monoclinic Cd$_6$S$_2$Se$_3$Te (Cm, #8); DFT-LDA (remark: without LO-TO splitting); top zone-centre optical mode 271 cm-1
orthorhombic intermetallic Sc$_2$MnCuSn$_4$ (Amm2, #38); SevenNet-l3i5 (machine-learned potential) (remark: without LO-TO splitting); top zone-centre optical mode 200 cm-1
monoclinic Cs$_6$H$_4$ClF (C2/m, #12); DFT (PBEsol) (remark: without LO-TO splitting); top zone-centre optical mode 687 cm-1
trigonal Mg$_4$S$_2$SeTe (P3m1, #156), +2% biaxial strain parallel to (0001), zero out-of-plane strain; DFT (PBEsol) (remark: without LO-TO splitting); top zone-centre optical mode 343 cm-1
orthorhombic intermetallic MoFeIr$_2$ (Pmmm, #47); SevenNet-0 (machine-learned potential) (remark: not the ground state; without LO-TO splitting); top zone-centre optical mode 215 cm-1
monoclinic LiSeAsO (Cm, #8); DFT (PBEsol) (remark: without LO-TO splitting); top zone-centre optical mode 766 cm-1
trigonal barium gold mercury antimonide Ba$_3$Au$_2$Hg$_2$Sb$_4$ (P$\bar{3}$m1, #164); PET-OMAD-S (machine-learned potential) (remark: without LO-TO splitting); top zone-centre optical mode 132 cm-1
rock-salt SnP; HSE06 hybrid DFT (remark: without LO-TO splitting); top zone-centre optical mode 116 cm-1
rhombohedral barium platinum oxide Ba$_6$Pt$_5$O$_{15}$ (R32, #155); PET-OMat-S (machine-learned potential) (remark: without LO-TO splitting); top zone-centre optical mode 579 cm-1
hexagonal intermetallic Zr$_3$Rh$_2$PdAl$_3$ (P$\bar{6}$2m, #189); PET-OMat-S (machine-learned potential) (remark: without LO-TO splitting); top zone-centre optical mode 307 cm-1
tetragonal cesium rubidium iridium oxide CsRb$_2$IrO$_4$ (I$\bar{4}$m2, #119); SevenNet-0 (machine-learned potential) (remark: without LO-TO splitting); top zone-centre optical mode 722 cm-1
Bi2S2Te (R3m); rev-vdW-DF2 (remark: without LO-TO splitting); top zone-centre optical mode 233 cm-1
rhombohedral Ag$_3$TaS$_3$Te (R3m, #160); DFT (PBEsol) (remark: without LO-TO splitting); top zone-centre optical mode 393 cm-1
tetragonal intermetallic IrCo$_3$Al$_4$ (P4/mmm, #123); DFT (PBEsol) (remark: without LO-TO splitting); top zone-centre optical mode 429 cm-1
Be2Cd3SSe4 (Imm2); r2SCAN meta-GGA (remark: without LO-TO splitting); top zone-centre optical mode 502 cm-1
rhombohedral InSbF$_6$ (R$\bar{3}$, #148); SevenNet-l3i5 (machine-learned potential) (remark: without LO-TO splitting); top zone-centre optical mode 609 cm-1